Computed values

- 180° domain wall on (100) in tetragonal PbTiO3 containing an O vacancy, epitaxially strained to SrTiO3 (a and b fixed), charge state q = +2, defect at fractional coordinates (0, 0.5, 0.5) of the non-polar parent cell, one defect per 65 Å² of wall, planar wall motion: r²SCAN on r²SCAN+rVV10 geometries (remark: not checked against measurements; uncorrected for its images' field, which can attract the wall) ΔE‡ of the domain-wall step through the defect, easier direction 0.238 eV, energy barrier for the domain wall to step through the defect in the harder direction 0.452 eV, overall activation energy for the domain wall to cross the defect, easier direction 0.633 eV, overall activation energy for the domain wall to cross the defect, harder direction 0.634 eV
- the reaction CH2C(CH)N* → CH2CN* + CH* on Si-terminated TaSi2(10-12): optB88-vdW//rev-vdW-DF2 (remark: the same calculation in rev-vdW-DF2 missed its lab check) reaction barrier measured from the adsorbed reactant 0.78 eV
- gaseous CoCl(CO)2, name: dicarbonylchlorocobalt: ωB97X-D3(BJ) d(Co–Cl) 2.147 angstrom, Co(center)–C(ligand) distance 1.895 angstrom, C–Co–C angle 101 deg, smallest carbon–cobalt–chlorine angle 129 deg, maximum C-Co-Cl angle 130 deg
- Ti(CH3)Cl* on Si-terminated TiSi2(021) (C49 phase, cell with a < c < b): r²SCAN+rVV10//rev-vdW-DF2 (remark: the same calculation in rev-vdW-DF2 missed its lab check) formation energy referenced to solid Ti and gas-phase CH4, HCl and H2 -2.38 eV